| Compound | System | Method | Remark | Initial-state Zn 1s core-level shift (CLS) from the mean Zn binding energy in the defect-free film [eV] | Zn 1s binding energy shift in the initial-state approximation, relative to the same atom without the defect [eV] |
|---|---|---|---|---|---|
| a-InGaZnO<sub>4</sub> (cooling rate 270 K/ps) | Zn atom (bonded to 4 O; 3.04 Å from the defect) at interstitial H (charge -1; as H on metal; nearest metals In at 1.7 Å, Zn at 3.0 Å, Ga at 3.2 Å, Zn at 3.4 Å and Zn at 3.5 Å) | r2SCAN | not checked against measurements; a learned potential made the glass; usually not the lowest form at this charge; without the cell's charged background, about 0.2 eV higher per unit of positive charge; with the core hole its sign may differ | 0.08 | -0.05 |